Computed values

| formula | space group | case | method | surface energy [J/m²] |
|---|---|---|---|---|
| La5Sn3 (0001) surface | P63/mcm | outermost layer a half layer of La, subsurface La3Sn3 | r2SCAN meta-GGA | 0.76 |